First-principles data

When Mn3Ta2Hf in P4/mmm is calculated with DFT (PBEsol), the C13 is 124.2 GPa, the C33 is 417.6 GPa, the C44 is 71.16 GPa, the max. atomic spin moment ms is 0.133 μ_B, the νH is 0.312 and the aggregate compressional wave velocity VP is 5.100 km/s.